DFT results

compound, symmetry, case, functional, remark, result
cubic Sc2O3, Ia-3, Al on Sc's site next to Mg on Sc's site, PBE0, the host may rearrange around Al_Sc–Mg_Sc(+1); the host may rearrange around Mg_Sc(+1), E_bind (positive = bound) for Al_Sc[0] + Mg_Sc[+] -> (Al_Sc–Mg_Sc)[+] 0.27 eV
diamond-cubic germanium, -, substitutional nitrogen dopant adjacent to a substitutional bismuth dopant, r2SCAN meta-GGA, -, E_bind (positive = bound) for Bi_Ge[+] + N_Ge[-] -> (Bi_Ge–N_Ge)[0] 1.37 eV
2H-molybdenum(IV) sulfide, -, selenium on the sulfur site adjacent to fluorine on the sulfur site, HSE06 hybrid DFT, -, E_bind (positive = bound) for Fermi energy at the valence band edge 0.01 eV
2H-WSe2, P63/mmc, Nb on W's site next to a vacancy of W, HSE06 hybrid DFT, -, E_bind (positive = bound) for Nb_W[-] + v_W[0] + h⁺ -> (Nb_W–v_W)[0] 0.59 eV; E_bind (positive = bound) for Nb_W[-] + v_W[0] -> (Nb_W–v_W)[-] 0.27 eV; E_bind (positive = bound) for Nb_W[-] + v_W[-] -> (Nb_W–v_W)[2-] -0.15 eV; E_bind (positive = bound) for Nb_W[-] + v_W[2-] -> (Nb_W–v_W)[3-] -0.51 eV
zircon-type hafnium orthosilicate, -, silicon-on-hafnium antisite defect adjacent to fluorine on the oxygen site, HSE06 hybrid DFT, -, E_bind (positive = bound) for Fermi energy at mid-gap 0.99 eV; E_bind (positive = bound) for neutral defects 2.58 eV
sapphire (aluminium oxide), -, oxygen self-interstitial adjacent to a hydrogen interstitial defect, PBE0, the host may rearrange around H_i–O_i(-3), E_bind (positive = bound) for Hᵢ[-] + Oᵢ[2-] -> (Hᵢ–Oᵢ)[3-] -0.25 eV
monoclinic zirconium oxide, P2₁/c, fluorine interstitial defect adjacent to magnesium on the zirconium site, HSE06 hybrid DFT, Mg_Zr–F_i can rearrange into a lower defect; F_i can rearrange into a lower defect, E_bind (positive = bound) for Fermi energy at mid-gap -0.05 eV; E_bind (positive = bound) for Fermi energy at the conduction band edge -0.05 eV
zinc-blende GaAs, F-43m, Si on As's site next to Si on As's site, r2SCAN meta-GGA, -, E_bind (positive = bound) for Si_As[-] + Si_As[-] -> (Si_As–Si_As)[2-] -0.28 eV
baddeleyite-type hafnium dioxide, -, yttrium on the hafnium site adjacent to tantalum on the hafnium site, HSE06 hybrid DFT, the host may rearrange around Y_Hf(+1), E_bind (positive = bound) for Fermi level at the host's own trapped hole's level -0.02 eV
β-gallia, C2/m, oxygen vacancy defect adjacent to beryllium on the gallium site, r2SCAN meta-GGA, -, E_bind (positive = bound) for Be_Ga[-] + v_O[2+] -> (Be_Ga–v_O)[+] 1.88 eV; E_bind (positive = bound) for Be_Ga[-] + v_O[0] -> (Be_Ga–v_O)[-] 0.19 eV
bixbyite In2O3, Ia-3, Zr on In's site next to interstitial F, r2SCAN meta-GGA, F_i can rearrange into a lower defect, E_bind (positive = bound) for Zr_In[+] + Fᵢ[0] -> (Zr_In–Fᵢ)[+] 0.49 eV; E_bind (positive = bound) for Zr_In[+] + Fᵢ[-] -> (Zr_In–Fᵢ)[0] 0.76 eV
alpha-quartz SiO2, P3221, As on Si's site next to C on O's site, HSE06 hybrid DFT, As_Si–C_O(-3) has rearranged away from the named sites; the host may rearrange around As_Si–C_O(-3); As_Si–C_O(-3) may not be converged; As_Si–C_O can rearrange into a lower defect, E_bind (positive = bound) for Fermi energy at the conduction band edge -0.70 eV
wurtzite gallium(III) nitride, P6₃mc, gallium vacancy defect adjacent to indium on the gallium site, HSE06 hybrid DFT, In_Ga–v_Ga can rearrange into a lower defect, E_bind (positive = bound) for In_Ga[0] + v_Ga[0] -> (In_Ga–v_Ga)[0] 0.01 eV; E_bind (positive = bound) for In_Ga[0] + v_Ga[-] -> (In_Ga–v_Ga)[-] 0.07 eV; E_bind (positive = bound) for In_Ga[0] + v_Ga[2-] -> (In_Ga–v_Ga)[2-] 0.05 eV; E_bind (positive = bound) for In_Ga[0] + v_Ga[3-] -> (In_Ga–v_Ga)[3-] 0.03 eV
indium gallium zinc oxide, P2/m, "nitrogen on the oxygen site adjacent to aluminum on the zinc site, ordered alloy", HSE06 hybrid DFT, -, E_bind (positive = bound) for Al_Zn[+] + N_O[0] -> (Al_Zn–N_O)[+] -0.02 eV; E_bind (positive = bound) for Al_Zn[+] + N_O[-] -> (Al_Zn–N_O)[0] 0.77 eV
HfZrO4, Pc, "F on O's site next to Sr on Hf's site, an ordered alloy", PBE0, -, E_bind (positive = bound) for F_O[+] + Sr_Hf[2-] -> (F_O–Sr_Hf)[-] 0.78 eV; E_bind (positive = bound) for F_O[-] + Sr_Hf[2-] -> (F_O–Sr_Hf)[3-] 0.43 eV
β-trisilicon tetranitride, P6₃/m, oxygen interstitial defect adjacent to carbon on the silicon site, r2SCAN meta-GGA, C_Si–O_i(0) can rearrange into a lower defect; C_Si–O_i can rearrange into a lower defect, E_bind (positive = bound) for C_Si[0] + Oᵢ[0] -> (C_Si–Oᵢ)[0] 1.52 eV